Calculated properties

InGaAlTe3 in Cm by r2SCAN+D3(BJ) -> hole effective mass (harmonic mean over directions) 0.657 m₀